Simulation summary

Ag$_3$PSe$_4$ (Pmn2$_1$, #31), antimony substitutional on silver (Sb$_{Ag}$) (site 1 of 2), 1 in 12 by PET-OMat-S (machine-learned potential) → substitution energy 0.45 eV
Sc$_6$Y$_2$O (Fm$\bar{3}$m, #225), boron substitutional on oxygen (B$_{O}$), 1 in 4 by r²SCAN → substitution energy 5.15 eV
Al$_2$Ga$_2$La (I4/mmm, #139), strontium substitutional on lanthanum (Sr$_{La}$), 1 in 9 by PBEsol → substitution energy 0.67 eV
ZnSnAsSb (Cc), In substituting for Sn, 1 in 8 by HSE06 → substitution energy 0.24 eV
ordered Hf$_{0.8}$Zr$_{0.2}$S$_{1.6}$Te$_{0.4}$ (P3m1, #156), arsenic substitutional on sulfur (As$_{S}$) (site 2 of 8), 1 in 24 by rVV10 → substitution energy 2.82 eV
majindeite (Mo$_3$Mg$_2$O$_8$), indium substitutional on magnesium (In$_{Mg}$) (6-fold site), 1 in 4 by r²SCAN (remark: doubtful: a label or description may not fit the structure that was computed) → substitution energy 3.01 eV
Co$_2$Cu$_2$In$_3$Sb$_3$ (P3m1, #156), ruthenium substitutional on cobalt (Ru$_{Co}$) (next to 1 Cu, 1 In and 6 Sb), 1 in 6 by vdW-DF-cx (remark: doubtful: it includes the strain energy of another functional's geometry) → substitution energy 0.08 eV
TaNb2AlB8 (P6/mmm), Ti substituting for Ta, 1 in 4 by r²SCAN+rVV10+SOC → substitution energy -1.56 eV